Calculated properties

LaNiCuSi$_2$ (space group P4/nmm, No. 129)
functional: GGA-PBEsol
lowest optical phonon at the zone centre (negative if imaginary): 101.5 cm⁻¹

TaAu$_2$Cu (space group P4mm, No. 99)
functional: PET-OMAD-S (machine-learned potential)
lowest optical phonon at the zone centre (negative if imaginary): 68.94 cm⁻¹

ScNiAl (space group P-62m, No. 189)
functional: MACE-MPA-0 (machine-learned potential)
lowest optical phonon at the zone centre (negative if imaginary): 129.9 cm⁻¹

ordered ZnS$_{0.4}$Te$_{0.6}$ (space group I-4m2, No. 119)
functional: Stillinger-Weber (force field)
lowest optical phonon at the zone centre (negative if imaginary): 41.72 cm⁻¹

La3AuGa3Ge2 (space group P-62m)
functional: GGA-PBEsol
lowest optical phonon at the zone centre (negative if imaginary): 40.85 cm⁻¹

CaPt$_6$B$_2$ (space group P6/mmm, No. 191)
functional: PET-OMat-S (machine-learned potential)
lowest optical phonon at the zone centre (negative if imaginary): 75.03 cm⁻¹

WMo$_{10}$ (space group C2/m, No. 12)
functional: EAM (force field)
lowest optical phonon at the zone centre (negative if imaginary): 89.21 cm⁻¹

Hf$_3$Fe$_2$In (space group P4/mmm, No. 123)
functional: GGA-PBEsol
lowest optical phonon at the zone centre (negative if imaginary): 53.69 cm⁻¹

Nb$_{11}$W (space group Immm, No. 71)
functional: GGA-PBEsol
lowest optical phonon at the zone centre (negative if imaginary): 100.6 cm⁻¹

Ti$_4$MoIr$_5$ (space group P4/mmm, No. 123)
functional: PET-OMAD-S (machine-learned potential)
lowest optical phonon at the zone centre (negative if imaginary): 39.28 cm⁻¹

Ti$_3$PdAl$_2$ (space group Cmmm, No. 65)
functional: SevenNet-0 (machine-learned potential)
lowest optical phonon at the zone centre (negative if imaginary): 87.87 cm⁻¹

SrTiSb2 (space group R-3m)
functional: PET-OMAD-S (machine-learned potential)
lowest optical phonon at the zone centre (negative if imaginary): 108.6 cm⁻¹